1. the product complex of the gas-phase reaction Si(CH3)3(OCH3) + Si(NH2)4 → Si(CH3)3(NHSi(NH2)3) + CH3OH, singlet; second reactant: a molecular model of an amino group; surface modeled: silicon nitride: PW6B95-D3(BJ)//ωB97X-D3(BJ) (remark: not checked against measurements) H(298 K) − ΣH(free reactants, 298 K) 6.9 kJ/mol